Computed values

r2SCAN meta-GGA run on barium manganese arsenide (BaMn2As2) in I4/mmm, at a temperature of 300 K finished: phononic part of the thermal conductivity = 4.1 W/m·K, lattice contribution to thermal conductivity in the isotopically pure limit = 4.1 W/m·K, lattice thermal conductivity of a polycrystal with 100 nm grains = 2.9 W/m·K, lattice thermal diffusivity αL = 2.4 mm²/s, CV/V = 1.69 MJ/(m³ K), specific-heat-weighted anharmonic phonon linewidth in percent of frequency = 1.2
r2SCAN meta-GGA run on SrLa2ZrO6 in R3 finished: elastic stiffness C15 = 9.4 GPa